First-principles data

Experiment gives HgS (P3121) a formation enthalpy of -58.2 kJ/mol (298 K, red form). At the DFT-PBEsol level, wurtzite mercury(II) sulfide shows a formation energy from the elements of -0.18 eV per atom. According to DFT-PBE, TiCoCuAl [P4mm] (remark: doubtful: it includes the strain energy of another functional's geometry) has a formation energy from the elements of -0.35 eV per atom. According to DFT-PBE, PdAgCuIn [P3m1, #156] has a formation energy from the elements of -0.01 eV per atom. At the DFT-r2SCAN level, VSnS4 [P2/m] (remark: doubtful: it includes the strain energy of another functional's geometry) shows a formation energy from the elements of -0.66 eV per atom. According to DFT-PBEsol, ZnIn₂Te₂Se₂ [Fmm2, #42] has a formation energy from the elements of -0.43 eV per atom. As measured, AgInSe2 (I-42d) has a formation enthalpy of -241.8 kJ/mol, or -0.6265 eV/atom. According to DFT-r2SCAN, chalcopyrite AgInSe2 [I-42d] (remark: doubtful: it includes the strain energy of another functional's geometry) has a formation energy from the elements of -0.53 eV per atom. At the MS2 level, PbSiCSn [Cm] (remark: doubtful: it includes the strain energy of another functional's geometry) shows a formation energy from the elements of 0.61 eV per atom. According to PBE+D3(BJ), a 2D sheet of CuSe (cupric selenide) [Pmmn, #59] (1 layer) has a formation energy from the elements of 0.08 eV per atom. At the SevenNet-0 (machine-learned potential) level, NiGe (nickel monogermanide) [R3̄m, #166] shows a formation energy from the elements of -0.17 eV per atom. At the PBE+D3 level, In5AlAs2Sb4 [Pm] shows a formation energy from the elements of -0.17 eV per atom. At the PBEsol+D3(BJ) level, AuAlSe2 [Pmn21] (remark: doubtful: it includes the strain energy of another functional's geometry) shows a formation energy from the elements of -0.30 eV per atom.